α-cristobalite SiO2(101) with 4.9 single silanols per nm², band of the O-H stretch of weakly hydrogen-bonded OH bonded to Si (one mode per cell) at the reacting site after the step Zn-O-H* + Hf(NMe2)4 → Zn-O-Hf(NMe2)3* + HNMe2 (earlier: ZnMe2 binds at O-H and loses Me as CH4, then H2O replaces the grafted group's Me with OH, releasing CH4), 1.6 nm² cell by PBEsol (remark: the product may have lower forms) => average length of the bonds undergoing the stretching vibration 0.991 Å
Ge(100)-(2×1), with one OH and one H on each dimer, and every OH on the same side of the row, band of the Hf-O stretch of O bonded to Ge and Hf (mixed with the motion of the slab's own bonds; Ge-O stretch of O bonded to Ge and Hf; 2 modes per cell) at the reacting site after the step O-H* + Hf(NEtMe)4 → O-Hf(NEtMe)3* + HNEtMe, 1.3 nm² cell by r2SCAN+rVV10 (remark: the product may have lower forms) => average length of the bonds undergoing the stretching vibration 1.952 Å, bond-projected interatomic force constant in Cartesian coordinates 18.9 eV/Å², contrib. of named motion to band 19 %
hydroxylated α-Al2O3(0001), with 15.3 bridging OH per nm², band of the symmetric Si-Cl stretch of Cl bonded to Si (mixed with the motion of the slab's own bonds; one mode per cell) at the reacting site after the step O-H* + SiCl4 → O-SiCl3* + HCl, 1.4 nm² cell by r2SCAN+rVV10 (remark: the product may have lower forms) => average length of the bonds undergoing the stretching vibration 2.061 Å, bond-projected interatomic force constant in Cartesian coordinates 12.8 eV/Å²
clean (110) surface of molybdenum, band of the C-O stretch of O bonded to C and two Mo (the higher in wavenumber of 2 such; one mode per cell) at the reacting site after the step W(CO)6 → W(CO)5* + CO*, simulation cell of 1.1 nm² by rev-vdW-DF2 (remark: the product may have lower forms) => average length of the bonds undergoing the stretching vibration 1.277 Å
hydroxyl-terminated hexagonal La2O3(0001) with a surface OH density of 10.0 nm⁻², band of the symmetric C-H stretch of CH3 bonded to Si (3 modes per cell) at the reacting site after the step O-H* + SiMe3(NMe2) → O-SiMe3* + HNMe2, simulation cell of 1.2 nm² by PBEsol (remark: one of several forms of this termination; the product may have lower forms) => average length of the bonds undergoing the stretching vibration 1.105 Å
Ru(0001) with hcp-site O at one-quarter-monolayer coverage in a (2×2) arrangement, band of the Ru-O stretch of O bonded to four Ru (one mode per cell) at the reacting site after the step RuCp2 → Ru(C5H5)* + C5H5*, simulation cell of 1.0 nm² by rev-vdW-DF2 (remark: another conformer than in r2SCAN+rVV10; the product may have lower forms) => average length of the bonds undergoing the stretching vibration 2.055 Å
pristine Si(001)(2×1), band of the symmetric Si-Cl stretch of Cl bonded to Si (mixed with the motion of the slab's own bonds; Ge-Si stretch of Si bonded to three Cl and Ge; the lower in wavenumber of 2 such; one mode per cell) at the reacting site after the step SiHCl3(g) → SiCl3* + H* (at the two atoms of one dimer (bare Si and bare Ge)), simulation cell of 2.4 nm² by rev-vdW-DF2 (remark: the product may have lower forms) => average length of the bonds undergoing the stretching vibration 2.067 Å
OH/H-terminated GaAs(110) (one OH on each surface Ga, one H on each surface As), band of the Mo-Cl stretch of Cl bonded to Mo (mixed with the skeletal bend at Mo bonded to Cl and three O; one mode per cell) at the reacting site after the step O-H* + MoO2Cl2 → O-MoO2Cl* + HCl, simulation cell of 1.4 nm² by rev-vdW-DF2 (remark: the product may have lower forms) => average length of the bonds undergoing the stretching vibration 2.268 Å